First-principles data

Q: What does r2SCAN give for orthorhombic ThFeAl4 [Cmcm, #63]?
A: The shear modulus is 61 GPa and the Young's modulus is 151 GPa.

Task: estimate the r2SCAN result for monoclinic Gd5Te7 [C2/m, #12].
Answer: shear modulus 23 GPa and Young's modulus 56 GPa

Task: estimate the r2SCAN result for orthorhombic Y3Rh [Pnma, #62] (NSP calculation).
Answer: shear modulus 13.2 GPa and Young's modulus 36.8 GPa

Task: estimate the r2SCAN result for orthorhombic Rb2AgVTe4 [Fddd, #70].
Answer: shear modulus 7 GPa and Young's modulus 17 GPa

Q: What does r2SCAN give for hexagonal Zr3GeN2 [P6_3/mmc, #194]?
A: The shear modulus is 102 GPa and the Young's modulus is 260 GPa.

Task: estimate the r2SCAN result for trigonal ZrTi3C2 [P-3m1, #164].
Answer: shear modulus 52 GPa and Young's modulus 138 GPa

Q: What does r²SCAN+rVV10 give for hexagonal Ba3GaN3 [P6_3/m, #176]?
A: The shear modulus is 25 GPa and the Young's modulus is 64 GPa.

Q: What does r2SCAN give for cubic YRuGa3 [Pm-3m, #221]?
A: The shear modulus is 66 GPa and the Young's modulus is 167 GPa.